Computed values

- YCI, free-standing 2D crystal, uniaxial strain of +1% parallel to the shortest primitive vector: GGA-PBE near-Fermi-level density of states (DOS, window half-width ≈ 0.2 eV) 0.297 states/eV per atom, strain energy 0.625 meV per atom, in-plane uniaxial stress (+ tensile, − compressive) 0.935 N/m
- TiIn (P4/mmm, No. 123): GGA-PBE near-Fermi-level density of states (DOS, window half-width ≈ 0.2 eV) 0.832 states/eV per atom, ⟨vF⟩ 3.586 10⁵ m/s
- inverse perovskite Sc3InC: AM05 (remark: doubtful) near-Fermi-level density of states (DOS, window half-width ≈ 0.2 eV) 0.150 states/eV per atom
- cubic VO: LAK (remark: not the ground state; doubtful) near-Fermi-level density of states (DOS, window half-width ≈ 0.2 eV) 1.248 states/eV per atom, ⟨vF⟩ 3.921 10⁵ m/s
- MgAl2CSi (P3m1, No. 156), 3 GPa: GGA-PBE near-Fermi-level density of states (DOS, window half-width ≈ 0.2 eV) 0.182 states/eV per atom
- SnGe2 (C2/m), +3% biaxial strain in the (001) plane: r²SCAN near-Fermi-level density of states (DOS, window half-width ≈ 0.2 eV) 0.038 states/eV per atom
- Pt3Fe (Pm-3m), on the lattice of Ni3Fe: DFT-LDA near-Fermi-level density of states (DOS, window half-width ≈ 0.2 eV) 1.193 states/eV per atom, maximum local spin moment 0.000 Bohr magnetons [measured: unstrained Pt3Fe (Cu3Au type, Pm-3m): ordered moment = 3.3 μB (for Fe, 0 K, saturation moment)]
- CrPtTe4 (P2/m, No. 10): r²SCAN near-Fermi-level density of states (DOS, window half-width ≈ 0.2 eV) 0.335 states/eV per atom, spin polarization around the Fermi energy 8.83 %, maximum local spin moment 3.085 Bohr magnetons